Calculated properties

BeGeO3 (space group R-3c) / DFT-HSE06 / calculated direct band gap: 5.23 eV / bandgap calculated with spin–orbit coupling (SOC): 5.22 eV / crystal density: 5.22 g/cm3 / E_compound − E_competing phases: 153 meV per atom
orthorhombic Li11N36Ti24 (space group Cmm2) / DFT-r2SCAN / net magnetic moment μ: 0.00 μB per atom
tetragonal Al2Ir4Si2Sr (space group P4/mmm) / DFT-r2SCAN / crystal density: 11.33 g/cm3 / E_compound − E_competing phases: 37 meV per atom / cohesive energy Ec: 6.16 eV per atom / density of states at the Fermi level: 0.18 per eV per atom
Mg4TiGe3O12 (space group R-3) / DFT-r2SCAN / calculated band gap: 4.12 eV
Li13Zn11N12 (space group P1) / DFT-r2SCAN / cell volume per atom: 9.5 Å³/atom
cubic Ag27Al4Ni (space group Pm-3m) / DFT-r2SCAN / shear modulus G: 30 GPa / Young's modulus: 83 GPa
cubic DyNaO2 (space group Fd-3m) / r2SCAN+rVV10 / crystal density: 6.63 g/cm3 / E_compound − E_competing phases: 17 meV per atom
orthorhombic CuSTl (space group Pnma) / r2SCAN+rVV10 / ⟨γ⟩_Wulff: 0.48 J m-2 / largest {hkl} Wulff area fraction: 22 % / ECS flatness: 1.3 / Wulff shape elongation: 1.06 / equilibrium crystal shape (ECS) sphericity Ψ: 0.94 / formation energy E_f of 5 nm NPs: -0.274 eV per atom
tetragonal GaSn3 (space group I-42d) / r2SCAN+rVV10 / crystal density: 6.94 g/cm3 / cohesive energy Ec: 3.20 eV per atom / density of states at the Fermi level: 0.452 per eV per atom
tetragonal As7In8NS32 (space group P-4) / DFT-HSE06 / calculated band gap: 2.59 eV
orthorhombic BaCuLuS3 (space group Cmcm) / DFT-HSE06 / calculated band gap: 2.07 eV
monoclinic MgSrTe2 (space group P21/c) / DFT-HSE06 / calculated direct band gap: 2.70 eV / bandgap calculated with spin–orbit coupling (SOC): 2.51 eV